First-principles data

Ag₅Se₂S (Imm2) was studied in r2SCAN (remark: metallic, and in good metals electrons carry most of the heat), where its bulk over shear modulus equals 4.89, its longitudinal sound speed equals 2.96 km/s, its transverse sound speed equals 1.19 km/s, its mean sound speed equals 1.34 km/s, its Debye temperature equals 143 K and its minimum lattice thermal conductivity equals 0.38 W/(m K).
Within HSE06, Ba5P3H (P63/mcm) is found to have a calculated band gap of 1.26 eV.
Within r2SCAN, antimony-121 Mössbauer spectra of Pd₁₅MgSb₄ (P4/mmm) is found to have a mean isomer shift against InSb of 0.47 mm/s.
Within r2SCAN shifted to the HSE06 gap, LiY2MnS5 (Cmc21) is found to have a calculated onset above band gap of 0.13 eV, an onset of direct absorption at 10 per μm of 1.80 eV, a direct absorption at 589 nm of 15 per μm and an efficiency of an ideal solar cell 0.5 μm thick by direct absorption of 29.3 %.